Calculated properties

According to r2SCAN+rVV10, Pb<sub>Ta</sub> (next to 4 N and 2 O) in gamma-TaNO (site fraction 1/16) has a net spin magnetization integrated over the cell of 1 μ_B and a largest local magnetic moment (spin contribution) of 0.597 μ_B.
At the r²SCAN level, Cd3Hg2S5 [Imm2] shows a lattice constant a of 4.179 Å, a b lattice parameter of 20.86 Å, a unit-cell edge length c of 5.905 Å, a calculated density of 5.799 g/cc, an average nearest-neighbor distance ⟨d<sub>NN</sub>⟩ of 2.551 Å and a minimum interatomic distance of 2.547 Å.
At the PBEsol+SOC level, La<sub>U</sub> in UAsSb [P4/nmm, #129] (site fraction 1/8) shows a D(E) averaged from about 0.4 eV below to about 0.4 eV above E<sub>F</sub> of 1.355 states/eV per atom, a net spin magnetization integrated over the cell of 1.696 μ_B, a largest local magnetic moment (spin contribution) of 1.343 μ_B and a maximum absolute local orbital moment of 2.134 μ_B.
At the PBEsol level, Si<sub>P</sub> in Ga<sub>4</sub>NPAs<sub>2</sub> [Pmm2, #25] (site fraction 1/4) shows a D(E) averaged from about 0.4 eV below to about 0.4 eV above E<sub>F</sub> of 0.160 states/eV per atom.
According to HSE06, Re<sub>Al</sub> (site 3 of 3) in Al<sub>4</sub>CO<sub>4</sub> [Cmc2<sub>1</sub>, #36] (site fraction 1/16) has a calculated width of the largest electronic gap close to E<sub>F</sub> of 1.734 eV, a calculated ε(lowest unoccupied) − ε(highest occupied) of 1.734 eV and a net spin magnetization integrated over the cell of 2 μ_B.
According to r²SCAN, a (001) slab of palladium platinum arsenide (PdPtAs<sub>4</sub>) [P2<sub>1</sub>/c, #14] (9.0 Å thick layer) has a D(E) averaged from about 0.2 eV below to about 0.2 eV above E<sub>F</sub> of 0.429 states/eV per atom.
According to HSE06, neutral H<sub>i</sub> in CuAgRb<sub>2</sub>Br<sub>4</sub>Cl<sub>2</sub> [I4/mmm, #139] (40 atoms per supercell, pure elements as reference) (remark: doubtful: it includes the strain energy of another functional's geometry) has a formation energy E<sub>f</sub> of 0.37 eV.
According to PBEsol, a (110) slab of chromium manganese carbide (CrMn<sub>2</sub>C) [Cmcm, #63] (5.1 Å thick layer) (remark: doubtful) has an average nearest-neighbor distance ⟨d<sub>NN</sub>⟩ of 2.034 Å, a geometric slab thickness excluding atomic radii of 4.730 Å and a minimum interatomic distance of 1.990 Å.
According to r²SCAN, Au substituting for Mg in MgBi2O6 [P42/mnm] (1 in 4) has a substitution energy of 7.07 eV.
At the HSE06 level, the (100) surface of YCoGe2 [Cmcm] (8.2 Å film) shows a D(E) averaged from about 0.2 eV below to about 0.2 eV above E<sub>F</sub> of 0.525 states/eV per atom.
At the HSE06 level, GaIn<sub>6</sub>Te<sub>4</sub>Se<sub>3</sub> [Cm, #8] shows a D(E) averaged from about 0.4 eV below to about 0.4 eV above E<sub>F</sub> of 0.335 states/eV per atom.
At the r²SCAN level, SrBa<sub>2</sub>Si<sub>3</sub>O<sub>9</sub> [R-3m, #166] shows a calculated energy gap of 4.72 eV.
According to r2SCAN+D3(BJ)-ATM, a neutral Ba interstitial in BaAu2GeSn [P4/nmm] (30-atom cell, from the pure elements) has a formation energy E<sub>f</sub> of 2.21 eV.
At the HSE06 level, a (010) slab of Mg<sub>3</sub>SeTe<sub>2</sub> [Cc, #9] (6.7 Å thick layer) shows a calculated energy gap of 3.14 eV.
According to r2SCAN+SOC, Mg<sub>2</sub>Rh<sub>3</sub>In intermetallic [P4/mmm, #123] has a mean atomic volume of 15.3 A^3/atom.
According to HSEsol, a (010) slab of Ge<sub>2</sub>Si<sub>5</sub>C [Cm, #8] (5.5 Å thick layer) (remark: doubtful: the cells may differ in a second way, such as a distortion that only some of them made, so their differences needn't come from the stated change) has a calculated direct gap E<sub>g</sub>,dir of 0.474 eV.